Computed values

1. PdIn2 in R-3m: DFT (PBEsol) density ρ 9.194 g/cm^3, ⟨dNN⟩ 2.756 Å, unit-cell parameter a 3.260 Å, c lattice constant 19.78 Å, ⟨d⟩ from the Pd site to its 12 NNs 3.008 Å
2. OsGa₃ in P4₂/mnm, tetragonal, at 3 GPa: DFT (r2SCAN) (remark: without LO-TO splitting) highest phonon wavenumber at q = 0 (without LO–TO splitting) 318 cm-1
3. MgPb₂SnSe₃S in Pm, monoclinic: hybrid DFT (HSE06) (remark: doubtful: the gap is so narrow that the bands may be inverted) mh* (harmonic average over directions) 0.121 m₀
4. LuTaC₂ in R3̄m, rhombohedral: DFT (PBEsol) formation energy per atom -0.69 eV per atom